formula & method & remark & energy difference between substitutional H and the most stable state of H there [eV] & relative energy of interstitial H, referenced to the most stable H state there [eV] \\
\hline
bulk diffusion of hydrogen in bcc niobium & r2SCAN & this method missed its lab check & 2.50 & 0.00 \\
H diffusion along the Σ11 (113)[1-10] symmetric tilt grain boundary in bcc Mo & RPBE & the same calculation in r2SCAN missed its lab check & 1.13 & 0.00 \\